Formula  Space group  Method  Mean atomic volume [Å3/atom]
tetragonal AgSc2Si2  P4/mbm  PET-OMAD-S (machine-learned potential)  17.2
cubic ordered Ta0.5Nb0.5W  F-43m  DFT (PBEsol)  16.5